Computed values

tetragonal hafnium titanium platinum antimonide Hf2TiPt4Sb4 (I-42m, No. 121), at 600 kelvin; r2SCAN; third-order force as a percentage of the second-order force for classical thermal displacements: 21; four-phonon share of heat-carrying phonon scattering in per cent: 6; wave-like tunneling share of κL in percent: 2